We ran SevenNet-0 (machine-learned potential) on rhombohedral CoRuO<sub>3</sub> in R-3 (remark: without LO-TO splitting) and found that its ω<sub>max</sub>(Γ) is 549 cm⁻¹. When orthorhombic GaCd<sub>5</sub>Mn<sub>2</sub> in Pbam is calculated with r²SCAN, the formation energy from the elements is 0.05 eV/atom. We ran EAM (force field) on cubic AlAu<sub>2</sub>Mg in Fm-3m and found that its average volume per atom is 18.3 Å3/atom. We ran HSE on monoclinic CuGe<sub>2</sub>As<sub>3</sub> in Cc (at p = 0.5 GPa) and found that its calculated electronic band gap is 0.18 eV. When Cs6BiSbSe6 in R3m is calculated with HSE, the photon energy at which the absorption coefficient reaches 10 μm⁻¹ is 3.173 eV, the reflectivity R(λ = 589 nm) is 15.10 %, the real part of the complex refractive index at 589 nm is 2.271, the extinction coefficient k at 589 nm is 0.000, the real part of the complex refractive index at 193 nm is 1.678 and the extinction coefficient k at 193 nm is 1.298. When Ca2SrAl2As4 in C2/m (+2.25% shear strain between [001] and [010]) is calculated with GGA-PBEsol (remark: doubtful: the gap is so narrow that the bands may be crossed or inverted), the calculated minimum vertical band gap is 0.156 eV. When Cu7Si2 in P-3m1 (at 6 GPa) is calculated with r²SCAN, the density of states N(E) averaged over approximately E<sub>F</sub> ± 0.2 eV is 0.223 states/eV per atom. When trigonal CaBa<sub>2</sub>O<sub>3</sub> in P-3m1 is calculated with r2SCAN0, the calculated minimum vertical band gap is 4.794 eV.